alpha-Ti, F_i diffusion, path: the lowest for long-range travel; DFT (PBEsol) (remark: this method missed its lab check); lowest principal component of the activation elastic dipole tensor, transition state minus the orientation average of the ground state (positive if the crystal expands) 2.8 eV; ΔP_2 (ΔP_1 ≤ ΔP_2 ≤ ΔP_3), principal values of the saddle-point elastic dipole minus the orientation-averaged ground-state dipole, positive = expansive 3.6 eV; largest principal value of the saddle-point elastic dipole tensor relative to the orientationally averaged ground-state dipole tensor (positive for lattice expansion) 4.1 eV
Cr on pristine free-standing 1L h-BN (single atom), adatom binding site, substrate supercell of 72 atoms; r2SCAN+rVV10; HOMO level, with the atom-side vacuum level as zero -3.71 eV; absolute LUMO level on the vacuum scale, atom side -1.45 eV
a 4-atom Cu cluster on Si(100)-(2×1), with one OH and one H on each dimer, and every OH on the same side of the row, lowest form found, unreacted with the surface; rev-vdW-DF2 (remark: the same calculation in r2SCAN+rVV10 missed its lab check; an atom lies within the surface; rests on an intact structure that is metastable against reacting with the surface; the flat form isn't level); per-atom energy with the bulk metal as zero 1.17 eV; binding energy per atom relative to free atoms (positive = bound) 2.43 eV; fragmentation energy into adsorbed clusters of 2 and 2 atoms 0.82 eV
solution equilibrium C2H2O4 ⇄ C2HO4⁻ + H⁺ (solvent: water), ligand, in any protonation state: oxalate; ωB97M-V/C-PCM//B3LYP-D4 with no outer waters and a literature proton hydration energy (remark: the same calculation in ωB97M-V/SMD missed its lab check); acid ionization constant (pK_a) at 25 °C -1.1
C on O's site in free-standing monolayer BiOCl; r2SCAN+rVV10 (remark: such values missed their lab check); trap level E_t − E_v (−2/+2) 1.69 eV; trap depth E_c − E_t (−2/+2) 1.50 eV; charge-state transition energy E(+2/-2) on the absolute vacuum scale -6.02 eV
HfMo2 in P63/mmc, r2SCAN structure; r2SCAN + spin-orbit coupling + Boltzmann transport with a constant relaxation time (remark: the same calculation in r2SCAN missed its lab check on Hall coefficients for a constant mean free path); initial slope dρ_H/dB of the ordinary Hall resistivity for B ∥ a at 295 K (negative if electron-like) -0.609 ×10⁻¹⁰ m³/C; ordinary part of the weak-field Hall coefficient at 295 K for H//c (R_H < 0 if electron-like) 5.23 ×10⁻¹⁰ m³/C; ordinary R_H at 295 K (low-field limit, directional average, negative if electron-like) 1.34 ×10⁻¹⁰ m³/C
gaseous Hf(CF3)Cl3, name: trichloro(trifluoromethyl)hafnium; ωB97M-V without VV10//ωB97X-D3(BJ); dipole moment 2.14 D
the gas-phase dissociative electron attachment e⁻ + Ge(OH)2 → Ge(OH) + OH⁻; r2SCAN-D4//ωB97X-D3(BJ) (remark: not checked against measurements); thermodynamic energy threshold E_thr at 0 K 2.85 eV